r2SCAN with a full core hole predicts that an O atom (neighbours Ga at 1.84 Å (which has 4 O), In at 2.12 Å (5 O), In at 2.12 Å (5 O)) in low-density non-crystalline InGaZnO4 (mass density 4.75 g/cm³) (quenched structure 5, no defects, broadening of 1 eV, energy axis shifted so the ZnO peak matches experiment) (remark: not checked against measurements; a learned potential made the glass) has an O K-edge XANES peak height (absolute cross section, peak 1 of 2) of 0.68 Mb and an O K-edge XANES peak height (absolute cross section, 2nd of 2 peaks) of 1.80 Mb.